Calculated properties

Compound	Symmetry	Case	Functional	Remark	Result	measured
Hf₂S₆Ti	C2/m	-	HSE06	-	theoretical E_gap 1.27 eV	-
PdPtSi₂	Pmn2₁	-	PET-OMAD-S (machine-learned potential)	-	softest optical mode frequency at q = 0 (negative if unstable) 58.52 cm-1	-
Rh2O3(II)-type In₂O₃(010)	-	5.5 Å film	PBEsol	-	ionisation energy 6.34 eV	In2O3 (Ia-3): ionisation energy = 8.15 eV
MgSnAs2	R3m	-	PBEsol	-	lattice constant a 4.287 Å; cell length c 20.76 Å	-
BrClNa₂	P4/mmm	-	r²SCAN	doubtful: the differences between the cells may be largely numerical noise or rounding	theoretical E_gap 5.49 eV	-
CdO₂Zn	Cm	-	MACE-MPA-0+D3(BJ) (machine-learned potential)	-	formation energy -1.34 eV atom⁻¹	-
Al₂SSe	P6₃mc	isolated sheet, 2 layers	PBE+D3(BJ)	-	hole effective mass (harmonic mean over directions) 3.752 m0	-
H₂Ti	-	(101) thin film, about 8 Å thick, with F for the outermost H	PBEsol	-	average DOS within approximately ±0.2 eV of the Fermi level 0.561 states/eV per atom	-
Pb₂Si	Imm2	-	PBE	-	average DOS within approximately ±0.2 eV of the Fermi level 0.216 states/eV per atom	-
I₂KNa	R3̄m	-	PBEsol	-	lattice constant a 4.719 Å; cell length c 23.43 Å	-
rock-salt VC	Fm-3m	-	PBE	-	average DOS within approximately ±0.2 eV of the Fermi level 0.546 states/eV per atom; mean carrier speed at the Fermi energy 4.778 10⁵ m/s	-
Al3P2As	Imm2	Zn substituting for Al (next to 2 As and 2 P), 1 in 15	PBEsol	-	lattice constant a 3.893 Å; b 11.74 Å; cell length c 5.561 Å; average nearest-neighbor distance at the 4-coordinate dopant site 2.392 Å; per-atom volume change ΔV/V0 -0.276 %	-